DFT results

DFT (PBEsol) predicts that Pt solute substituting for Al at the 60° dislocation with Burgers vector 1/2⟨110⟩ in Al [Fm3̄m] (dislocation with b = 1/2⟨110⟩ lying along ⟨110⟩ in the (111) slip plane, defect–image distance 8.5 Å along the line) has a distance from Pt to its nearest atom (in the bulk) of 2.79 Å and a Löwdin charge of Pt (in the bulk) of 0.47 e.